Simulation summary

a single Al adatom at an A step (with a square microfacet) of Hf(0001) by RPBE (remark: the same calculation in r2SCAN+rVV10 missed its lab check on metal adatoms; the slab's magnetism may be an artefact) → energy change on adsorbing a free atom at the step's foot (negative if bound) -3.818 eV